First-principles data

At the DD-PBE0 on HSE06 geometries level, N substituting for O in zircon-type hafnium silicate (charge +3, spin 1, about C1 symmetry, nucleus: Hf with 8 O at 2.00 to 2.68 Å, 3.66 Å from the atom with the most spin) (remark: this charge is never the stable one; a lower, rearranged state exists; the isotropic part lacks core polarization) shows an isotropic hyperfine coupling constant of ¹⁷⁷Hf of 1.55 MHz and a ¹⁷⁷Hf anisotropic hyperfine parameter b (A∥ = a + 2b) of 0.46 MHz.

At the rev-vdW-DF2 level, MoO2(NH)Cl2 adsorbed on Mo/N-terminated β-Mo2N(001) (remark: this method missed its lab check) shows an energy of formation from Mo(s), HCl(g), NH₃(g), H₂O(g) and H₂(g) of -5.32 eV.

According to ωB97X-D3(BJ), gaseous Se(SiH3)Cl⁻ (doublet, anion of: chloro(silyl)selenium) has an internuclear separation R(Se–Si) of 2.226 Å, an internuclear separation R(Se–Cl) of 2.811 Å and a bond angle ∠(Cl–Se–Si) of 73 degrees.

At the DFT (LDA) level, rutile-type TiO₂ with 1 Si substituted for Ti per 8 formula units (C2/m phase, (110) film, biaxial strain of -2%) (remark: not checked against measurements; for one orientation of the dopants) shows an E(strained) − E(stress-free) of 47.1 meV per formula unit and a mean in-plane stress (positive for tension) of -13.1 GPa.

According to LAK on r2SCAN geometries, a Zn atom (neighbours O at 1.89, 1.93, 1.94 and 2.02 Å; nearest metal Ga at 2.95 Å; 3.18 Å from the defect) at an O vacancy (charge +1; the missing O was bonded to 2 Ga and 1 Zn; nearest metals Ga at 1.4 Å, Ga at 1.7 Å, Zn at 2.6 Å, Zn at 3.1 Å and Zn at 3.2 Å) in amorphous gallium-zinc oxide (1:5 Ga:Zn) (remark: a learned potential made the glass; the structure isn't a minimum in HSE06; this form is never the stable one in HSE06) has a s-projected atomic spin population (PAW sphere) of -0.001 electrons, a np↑ − np↓ within the atomic PAW sphere of -0.002 electrons and a d-projected spin population within the atomic PAW sphere of 0.000 electrons.

According to optB88-vdW//r2SCAN+rVV10, bis(ethylcyclopentadienyl)ruthenium adsorbed on a full inhibitor layer of bis(dimethylamino)dimethylsilane (bound by SiMe2(NMe2)2 + H* → SiC4H12N* + C2H7N; 1.8 per nm²), less one molecule per cell, on amorphous Al2O3 with 7.2 OH per nm² (1.11 nm² cell) (remark: not checked against measurements; one patch of a glass that a learned potential made; the slab has a lower form) has a molecular adsorption energy (negative if bound) of -1.44 eV.

At the PBEsol (partly with r2SCAN force constants) + T-matrix and Boltzmann transport level, Ni on Mg's site in MgO (space group Fm-3m) (charge +2, no free-carrier scattering, 1e20 defects/cm³) (remark: the same calculation in r2SCAN missed its lab check on dopants that give free carriers) shows an average phonon-defect scattering rate at 2 THz due to the mass difference only of 0.24 ns⁻¹, an average phonon-defect scattering rate at 3 THz due to the mass difference only of 1.7 ns⁻¹, an average phonon-defect scattering rate at 4 THz due to the mass difference only of 9.1 ns⁻¹, an average phonon-defect scattering rate at 6 THz due to the mass difference only of 140 ns⁻¹, an average phonon-defect scattering rate at 8 THz due to the mass difference only of 34 ns⁻¹ and an average phonon-defect scattering rate at 12 THz due to the mass difference only of 17 ns⁻¹.

At the DFT-r2SCAN level, Cl at the Σ3 (111)[1-10] symmetric tilt grain boundary (coherent twin) in fcc Cu (substituting for Cu, 3.01 solute atoms per nm²) (remark: the solute's site lies off the boundary plane) shows a nearest-neighbor Cl-Cu distance (shortest) of 2.53 Å, a Q_Bader of solute Cl of -0.61 e and an additional expansion perpendicular to the boundary plane vs. the clean boundary of 0.17 Å.

According to r2SCAN+rVV10, a free-standing (100) film of 6 cation layers cut from antipolar orthorhombic (Pbca) ZrO2 (indexed on a 10.1 × 5.3 × 5.1 Å cell, with 1 × (O replaced by 2 F) on each face per 27 Å² cell) (remark: not checked against measurements) has a percentage change from bulk in the separation of cation layers 1 and 2 (labelled from the surface inwards, mean of upper and lower faces) of 0.7 %, a percentage change from bulk in the separation of cation layers 2 and 3 (labelled from the surface inwards, mean of upper and lower faces) of 0.1 % and a percentage change from bulk in the separation of cation layers 3 and 4 (labelled from the surface inwards, mean of upper and lower faces) of 0.0 %.

According to B3LYP-D4/C-PCM with no outer waters, aqueous [Ce(NH3)(H2O)8]⁴⁺ (tricapped trigonal prismatic, singlet) has an internuclear distance between the most positively charged H and the O bonded to it of 0.972 Å, a ZPE of 610.9 kJ mol⁻¹ and a number of atoms directly bonded to the cerium atom of 9.

According to r2SCAN+rVV10, the reaction SiHCl3(g) → SiCl3* + H* (dissociative adsorption) at neighbouring atoms of two dimers in one row (bare Ge and bare Ge) on 2×1-reconstructed clean Si(001) (in-plane supercell area 2.36 nm²) (remark: this method missed its lab check on barriers; a state with two lone dangling bonds may have a lower, spin-polarized form) has a ΔE‡ (from the adsorbed state) of 0.45 eV, an ETS − E(separated reactants) of 0.01 eV, a barrier for the reverse reaction of 1.77 eV and a ΔE‡_overall, largest rise from any state to a subsequent one of 0.45 eV.

At the scalar-relativistic ωB97M-V level, an isolated Br⁰–La⁰ atom pair (spin treatment: unrestricted, state: lowest found) (remark: unlike r2SCAN's) shows a difference between the numbers of majority- and minority-spin electrons at 0.35 Å of 0.00, a difference between the numbers of majority- and minority-spin electrons at 0.45 Å of 0.00, a difference between the numbers of majority- and minority-spin electrons at 1.2 Å of 0.00, a difference between the numbers of majority- and minority-spin electrons at 1.3 Å of 2, a difference between the numbers of majority- and minority-spin electrons at 1.6 Å of 0.00 and a difference between the numbers of majority- and minority-spin electrons at 1.8 Å of 0.00.

According to rev-vdW-DF2, CHNC(CH₃)NC* dissociation to CNC(CH₃)NC* + H* at the (111) surface of nickel (remark: not checked against measurements) has a ΔE of reaction with adsorbates at infinite separation of -0.72 eV.

According to r2SCAN+rVV10//rev-vdW-DF2, a layer of O adatoms on NiSi(010) with Ni/Si termination (lattice constants b < a < c) (slab cell with a surface area of 1.16 nm²) (remark: not checked against measurements; the surface itself rearranges; at best metastable in rev-vdW-DF2; may include the slab's own magnetism; may be far too high, as forms that rebuild the surface were set aside) has an average formation energy per adsorbate at a coverage of 17.3 nm⁻², relative to gas-phase O₂ of -3.38 eV.

According to rev-vdW-DF2, an adlayer of Cp on Si-terminated C54-TiSi2(111) (slab cell with a surface area of 1.82 nm²) (remark: not checked against measurements; the surface itself rearranges; at best metastable in rev-vdW-DF2) has an average formation energy per adsorbate at a coverage of 5.5 nm⁻², relative to gas-phase CH₄ and H₂ of 6.18 eV.

At the r2SCAN molecular dynamics level, the recoil ejection of SiCl3 from the surface of Si(100)-(2×1), with one H on each dimer atom, then modified (added HCl: 5.1 per nm²) (kick along the outward normal to the group SiCl3 as a whole, which has 1 Si-Si bond to the surface and whose Si lies 1.07 Å below the highest atom, 1.18 nm² cell at 0 K, one trajectory after a recoil of 4.402 eV) shows a net spin moment inside the atomic spheres of the SiCl₃ at 20.59 fs of 0.00 μB, a net spin moment inside the atomic spheres of the SiCl₃ at 44.79 fs of 0.00 μB, a net spin moment inside the atomic spheres of the SiCl₃ at 73.39 fs of 0.00 μB, a net spin moment inside the atomic spheres of the SiCl₃ at 112.99 fs of 0.00 μB and a net spin moment inside the atomic spheres of the SiCl₃ at 194.39 fs of 0.52 μB.